Calculations on tetragonal Al6As5Sb (space group P-4m2) with HSE (remark: doubtful) yield an effective mass of electrons of 0.29 mₑ.